First-principles data

| formula | symmetry | system | method | remark | electron effective mass [electron masses] |
|---|---|---|---|---|---|
| Hf2 O5 Sr2 Te1 | I422 | under 6 GPa pressure | DFT (PBEsol) | doubtful: the result may have an error that comes from the set-up or the analysis | 0.69 |